DFT results

rhombohedral Cd3Hg2Se7Zn2 (R3m, no. 160) by PET-OMat-S (machine-learned potential) -> bulk modulus 45 GPa
rhombohedral BeCd2S4Zn (R3m, no. 160) by PET-OMAD-S (machine-learned potential) -> bulk modulus 68 GPa
SrPd2As2 (I4/mmm) by PET-OMAD-S (machine-learned potential) -> bulk modulus 85 GPa
orthorhombic In2NbRh4Ta3 (Amm2, no. 38) by PET-OMat-S (machine-learned potential) -> bulk modulus 148 GPa
cubic AgAlCu4 (F-43m, no. 216) by HSE06 -> bulk modulus 111 GPa
orthorhombic CHfV2 (Cmmm, no. 65) by PBEsol -> bulk modulus 182 GPa
BSiAsN4 (R3) by PBEsol -> bulk modulus 188 GPa
trigonal C2NZr3 (P-3m1, no. 164) by HSE06 -> bulk modulus 249 GPa